DFT results

interstitial O near the interface of HfO2/SiO2 on Si(001), 0.6 Å into the Si from interface 1, the upper (001) face of Si against SiO2, bonded to 2 Si at charge 0, bonded to 2 Si at charge -2; TASK (remark: one site in one model; one charge is only metastable; not converged with the cell's size; the same calculation in HSE06 missed its lab check); (0/-1) charge transition level above the Si VBM 4.53 eV; (0/-2) charge transition level above the Si VBM 2.46 eV
interstitial H near the interface of SiO2 on Si(001) (model 2), 0.1 Å into the Si from interface 2, bonded to 2 Si at charge +1, bonded to 1 Si at charge -1; HISS (remark: one site in one model; one charge is only metastable; the same calculation in HSE06 missed its lab check); (0/-1) charge transition level above the Si VBM 1.53 eV
H_i close to the Si(001)–Si3N4 boundary, depth 8.5 Å in Si (interface 1), bonded to 2 Si in charge state +1 and to 1 Si in charge state -1; TASK (remark: one site in one model; the same calculation in HSE06 missed its lab check); (+1/-1) charge transition level above the Si VBM 0.68 eV
H_i close to the Si(001)–HfO2 boundary, 0.9 Å into the Si from interface 1, the upper (001) face of Si against HfO2, bonded to 1 O at charge +1, bonded to 1 Si at charge -1; r2SCAN meta-GGA (remark: one site in one model; one charge is only metastable; its depth differs with its charge; the same calculation in HSE06 missed its lab check); (+1/0) charge transition level above the Si VBM 1.19 eV
Si2N• center near the Si2N2O/Si(001) interface, 4.6 Å from interface 1 on the amorphous Si2N2O side; HSE06 hybrid DFT (remark: one site in one model; one charge is only metastable; this method missed its lab check); (0/-1) charge transition level above the Si VBM -0.29 eV; (0/-1) charge transition level below the CBM of Si 1.42 eV; thermodynamic charge-state transition energy (0/-1) measured from the valence band top of amorphous Si2N2O 1.37 eV; CTL (0/-1) depth below the a-Si2N2O CBM 3.64 eV
interstitial H near the interface of ZrO2/SiO2 on Si(001), 6.5 Å into the Si from interface 1, the upper (001) face of Si against SiO2, bonded to 2 Si at charge +1, bonded to 1 Si at charge -1; r2SCAN meta-GGA (remark: one site in one model; a metastable level in HSE06; the same calculation in HSE06 missed its lab check); (0/-1) charge transition level above the Si VBM 0.53 eV
interstitial H near the Si0.5Ge0.5/Si(001) heterointerface, Si0.5Ge0.5 coherent with the Si substrate, depth 4.1 Å in Si (interface 1), bonded to 2 Si in charge state +1 and to 1 Si in charge state -1; HSE06 hybrid DFT (remark: one site in one model; a metastable level; this method missed its lab check); (0/-1) charge transition level above the Si VBM 0.64 eV; (0/-1) charge transition level below the CBM of Si 0.49 eV
a Si dangling bond (backed by three Si) with added Cl near the interface of Al2O3 on Si(001), 0.9 Å into the Si from interface 1, the upper (001) face of Si against Al2O3; HSE06 hybrid DFT (remark: one site in one model; one charge is only metastable; a lower structure may be missing; the passivant also bonds to other atoms; the passivant doesn't stay bonded at the defect; the defect moves or rebonds away from this site; this method missed its lab check); (0/-2) charge transition level above the Si VBM 1.36 eV
an N vacancy near the interface of Si4O5N2 on Si(001), 1.9 Å into the amorphous Si4O5N2 from interface 2, at a site bonded to 3 Si; HISS (remark: one site in one model; one charge is only metastable; the defect moves or rebonds away from this site; a lower state of another sort isn't counted; the same calculation in HSE06 missed its lab check); (+1/0) charge transition level above the Si VBM 2.12 eV